DFT results

## InAlN₂(112̄0) surface in #156, 5.0 Å thick layer
GGA-PBEsol results
surface energy: 1.67 J/m²

## face-centered cubic Pt(001) surface, 21.8 Å thick layer
GGA-PBEsol results
remark: doubtful: it includes the strain energy of another functional's geometry
surface energy: 2.29 J/m²
observed: Pt (Fm-3m): mean surface energy = 2.28 J/m² (polycrystal)

## NiMg(110) surface in #221, 8.5 Å thick layer
GGA-PBE results
remark: doubtful: it includes the strain energy of another functional's geometry
surface energy: 1.13 J/m²

## ilmenite-type ZnTiO₃(112̄0) surface, 10.1 Å thick layer
GGA-PBEsol results
surface energy: 1.23 J/m²

## Pt₂Ga₃(0001) surface in #164, 5.2 Å thick layer
GGA-PBE results
remark: doubtful: it includes the strain energy of another functional's geometry
surface energy: 0.98 J/m²

## Mn₃Sn(0001) surface in #194, 4.2 Å thick layer
MACE-MPA-0 (machine-learned potential) results
surface energy: 1.15 J/m²

## alpha-V₂O₅(010) surface in #59, 17.3 Å thick layer
GGA-PBE results
remark: doubtful: it includes the strain energy of another functional's geometry
surface energy: 0.42 J/m²

## Ru₂Ni(112̄0) surface in #164, 3.9 Å thick layer
GGA-PBE results
remark: doubtful: it includes the strain energy of another functional's geometry
surface energy: 2.50 J/m²